Computed values

* LaIn2Al intermetallic (P4/mmm, No. 123): r²SCAN states at the Fermi level 0.54 per eV per atom
* VFeRh2 intermetallic (I4/mmm, No. 139): r²SCAN states at the Fermi level 0.82 per eV per atom
* Mo3NiRh4 intermetallic (I4/mmm, No. 139): r²SCAN states at the Fermi level 0.71 per eV per atom
* calcium cobalt iron oxide (Ca2CoFeO6) (P-1, No. 2): r2SCAN+U states at the Fermi level 0.039 per eV per atom
* titanium vanadium iron carbide (Ti2V4Fe3C3) (C2/c, No. 15): r²SCAN states at the Fermi level 0.56 per eV per atom
* Mg2AgAu5 intermetallic (I4/mmm, No. 139): r²SCAN states at the Fermi level 0.28 per eV per atom
* YRuPd2Ga4 intermetallic (R-3m, No. 166): r²SCAN states at the Fermi level 0.43 per eV per atom
* Au8In2Sb (C2/m): r²SCAN states at the Fermi level 0.28 per eV per atom